Simulation summary

Q: What does r2SCAN meta-GGA give for Co3Fe3LiP4 [P-6m2, No. 187]?
A: The ΔHf is -0.51 eV per atom.

Q: What does r2SCAN+U give for MoSc3O6 [Ia-3, No. 206]?
A: The ΔHf is -3.45 eV per atom.

Q: What does HSE06 hybrid DFT give for La2Tc3O9 [P-3c1]?
A: The ΔHf is -2.33 eV per atom.

Q: What does r2SCAN+rVV10 give for AlCdGeAs3 [Cc, No. 9]?
A: The ΔHf is -0.26 eV per atom.

Task: estimate the r2SCAN+rVV10 result for In33As28S7 [R3, No. 146].
Answer: ΔHf -0.41 eV per atom

Q: What does r2SCAN meta-GGA give for Be2SiON2 [Cmc21, No. 36]?
A: The ΔHf is -1.90 eV per atom.

Q: What does r2SCAN+rVV10 give for ThSr2S4 [I-42d, No. 122]?
A: The ΔHf is -2.40 eV per atom.

Q: What does r2SCAN+U give for cobalt dioxide [I-42d, No. 122]?
A: The ΔHf is -0.64 eV per atom.

Q: What does r2SCAN+rVV10 give for Zn2OSe [P21, No. 4]?
A: The ΔHf is -1.19 eV per atom.

Q: What does HSE06 hybrid DFT give for ThMn2La2P2O4 [I4/mmm, No. 139]?
A: The ΔHf is -2.66 eV per atom.

Q: What does r2SCAN+rVV10 give for AlNiAsSe [P3m1, No. 156]?
A: The ΔHf is -0.51 eV per atom.

Q: What does r2SCAN meta-GGA give for BABF [P-62c, No. 190]?
A: The ΔHf is -3.45 eV per atom.

Q: What does r2SCAN meta-GGA give for V2Mn4Si5 [Ibam]?
A: The ΔHf is -0.43 eV per atom.

Task: estimate the r2SCAN+rVV10 result for Sc2Te2S [C2/c, No. 15].
Answer: ΔHf -1.68 eV per atom

Q: What does r2SCAN meta-GGA give for ordered Ba0.5Ca0.5S [Pmmn, No. 59]?
A: The ΔHf is -2.38 eV per atom.

Task: estimate the r2SCAN meta-GGA result for cadmium pyroantimonate [P3121, No. 152].
Answer: ΔHf -1.52 eV per atom

Task: estimate the r2SCAN+U result for Cd4CuO5 [P-1, No. 2].
Answer: ΔHf -1.17 eV per atom

Q: What does r2SCAN+rVV10 give for SbB2CO6 [P-1, No. 2]?
A: The ΔHf is -1.89 eV per atom.

Q: What does r2SCAN meta-GGA give for ScNbO3 [Cmc21]?
A: The ΔHf is -3.24 eV per atom.

Q: What does r2SCAN+rVV10 give for Sb2TeSe2 [R3m]?
A: The ΔHf is -0.23 eV per atom.

Q: What does r2SCAN meta-GGA give for Ni4Si3B [Pm]?
A: The ΔHf is -0.32 eV per atom.

Task: estimate the r2SCAN meta-GGA result for Ni7B [C2/m, No. 12].
Answer: ΔHf -0.08 eV per atom

Task: estimate the r2SCAN meta-GGA result for SnTa [P4/m, No. 83].
Answer: ΔHf 0.21 eV per atom

Q: What does HSE06 hybrid DFT give for Cu2BaO3 [I41/amd, No. 141]?
A: The ΔHf is -1.35 eV per atom.